Calculated properties

Q: What does r2SCAN+DMFT at 600 K give for α-Cu3V2O8 (P-1) (double counting: following, kelvin: 600)?
A: The relative DMFT spectral weight of the magnetic ions at the poorer gap edge (taken as 0 for no gap or a gap set by a wide band) is 42 %.

Q: What does PBEsol+DMFT at 600 K give for K3V3O8 (P-3m1) (double counting: following, kelvin: 600)?
A: The relative DMFT spectral weight of the magnetic ions at the poorer gap edge (taken as 0 for no gap or a gap set by a wide band) is 73 %.

Q: What does r2SCAN+DMFT at 600 K give for orthorhombic trinickel bis(arsenate) (double counting: following, kelvin: 600)?
A: The relative DMFT spectral weight of the magnetic ions at the poorer gap edge (taken as 0 for no gap or a gap set by a wide band) is 0.00 %.

Q: What does r2SCAN+DMFT at 600 K give for Ga2V4O9 (P-3c1, trigonal) (double counting: following, kelvin: 600)?
A: The relative DMFT spectral weight of the magnetic ions at the poorer gap edge (taken as 0 for no gap or a gap set by a wide band) is 88 %.

Task: estimate the PBEsol+DMFT at 600 K result for Ca2V3O8 (C2/m, monoclinic) (double counting: following, kelvin: 600).
Answer: relative DMFT spectral weight of the magnetic ions at the poorer gap edge (taken as 0 for no gap or a gap set by a wide band) 84 %

Task: estimate the PBEsol+DMFT at 600 K with a fixed double counting result for Bi2CuFeO6 (R3, rhombohedral) (double counting: fixed, kelvin: 600).
Answer: relative DMFT spectral weight of the magnetic ions at the poorer gap edge (taken as 0 for no gap or a gap set by a wide band) 0.00 %

Q: What does r2SCAN+DMFT at 600 K with a fixed double counting give for Cr4ZnGaC2 (P-6m2) (double counting: fixed, kelvin: 600)?
A: The relative DMFT spectral weight of the magnetic ions at the poorer gap edge (taken as 0 for no gap or a gap set by a wide band) is 0.00 %.